Computed values

Task: estimate the GW (G0W0 from PBE) result for cubic ordered Si0.25Ge0.75C [P-43m, #215].
Answer: calculated smallest direct gap 2.415 eV